compound & space group & case & theory & remark & result \\
\hline
Hf$_{4}$ZrRh & P4/mmm, no. 123 & uniaxially strained by +1% along [001] & r²SCAN & - & theoretical electronic band gap 0.0 eV \\
ordered W$_{0.75}$Mo$_{0.25}$O$_{3}$ & Cm, no. 8 & - & r²SCAN & doubtful & electron effective mass m* 0.42 m0 \\
Pd2AuSn & P4/mmm & - & r²SCAN & without LO-TO splitting & highest phonon wavenumber at q = 0 (without LO–TO splitting) 182 1/cm \\
Cu$_{2}$ZnGeTe$_{4}$ & C2, no. 5 & - & BLYP & doubtful: it includes the strain energy of another functional's geometry & ΔE relative to the I-42m configuration -2.491 meV/atom \\